{"formula": "tetragonal O4PbZr", "sg": "I41/a", "xc": "DFT-r2SCAN", "volumetric mass density [g cm⁻³]": 8.24, "energy relative to competing phases [meV per atom]": 47, "E_coh per atom [eV/atom]": 5.62}
{"formula": "monoclinic Bi2C4O6", "sg": "C2/m", "xc": "rev-vdW-DF2", "volumetric mass density [g cm⁻³]": 5.53, "energy relative to competing phases [meV per atom]": 255}
{"formula": "chalcopyrite AuInS2", "xc": "DFT-r2SCAN", "volumetric mass density [g cm⁻³]": 6.46, "energy relative to competing phases [meV per atom]": 145, "E_coh per atom [eV/atom]": 3.32, "DOS at EF [per eV per atom]": 0.01}
{"formula": "tetragonal CdS2Zn", "sg": "P-4m2", "xc": "DFT-r2SCAN", "volumetric mass density [g cm⁻³]": 4.50, "energy relative to competing phases [meV per atom]": 20, "E_coh per atom [eV/atom]": 2.99}
{"formula": "trigonal Ag2GaInO4", "sg": "P-3m1", "xc": "DFT-r2SCAN", "volumetric mass density [g cm⁻³]": 7.23, "energy relative to competing phases [meV per atom]": 49, "E_coh per atom [eV/atom]": 4.08}
{"formula": "orthorhombic P4ThY3", "sg": "Cmmm", "xc": "DFT-r2SCAN", "volumetric mass density [g cm⁻³]": 5.49, "energy relative to competing phases [meV per atom]": 2, "E_coh per atom [eV/atom]": 5.83, "DOS at EF [per eV per atom]": 0.21}
{"formula": "NbVCr", "sg": "Imma", "xc": "DFT-r2SCAN", "volumetric mass density [g cm⁻³]": 7.51, "energy relative to competing phases [meV per atom]": 23, "E_coh per atom [eV/atom]": 4.87, "DOS at EF [per eV per atom]": 0.45}
{"formula": "monoclinic Cd2Ge2PSb3", "sg": "C2", "xc": "r2SCAN+rVV10", "volumetric mass density [g cm⁻³]": 5.56, "energy relative to competing phases [meV per atom]": 62, "E_coh per atom [eV/atom]": 2.85}
{"formula": "Heusler GeMnNi2", "sg": "Fm-3m", "xc": "DFT-r2SCAN", "volumetric mass density [g cm⁻³]": 8.48, "energy relative to competing phases [meV per atom]": 27, "E_coh per atom [eV/atom]": 4.38, "DOS at EF [per eV per atom]": 0.52}
{"formula": "trigonal As2BaO6", "sg": "P-31m", "xc": "DFT-r2SCAN", "volumetric mass density [g cm⁻³]": 5.20, "energy relative to competing phases [meV per atom]": -56, "E_coh per atom [eV/atom]": 4.64}
{"formula": "orthorhombic HOSY", "sg": "Pnma", "xc": "DFT-r2SCAN", "volumetric mass density [g cm⁻³]": 4.13, "energy relative to competing phases [meV per atom]": 45, "E_coh per atom [eV/atom]": 5.29}
{"formula": "Cu2In3", "sg": "P-3m1", "xc": "DFT-r2SCAN", "volumetric mass density [g cm⁻³]": 8.13, "energy relative to competing phases [meV per atom]": 85, "E_coh per atom [eV/atom]": 2.98, "DOS at EF [per eV per atom]": 0.35}
{"formula": "monoclinic O8Sr2Ti3", "sg": "C2/m", "xc": "r2SCAN+U", "volumetric mass density [g cm⁻³]": 4.27, "energy relative to competing phases [meV per atom]": 43}
{"formula": "zircon-type ZrSiO4", "experiment": "density 4.669 g/cm³ (zircon, 298 K, X-ray diffraction)", "xc": "DFT-r2SCAN", "volumetric mass density [g cm⁻³]": 4.63, "energy relative to competing phases [meV per atom]": -41, "E_coh per atom [eV/atom]": 7.02}
{"formula": "orthorhombic CrV5", "sg": "Cmmm", "xc": "r2SCAN+rVV10", "volumetric mass density [g cm⁻³]": 6.58, "energy relative to competing phases [meV per atom]": 14, "E_coh per atom [eV/atom]": 4.72, "DOS at EF [per eV per atom]": 1.26}
{"formula": "As2S5", "sg": "P21/c", "xc": "DFT-r2SCAN", "volumetric mass density [g cm⁻³]": 2.59, "energy relative to competing phases [meV per atom]": 44, "E_coh per atom [eV/atom]": 3.01}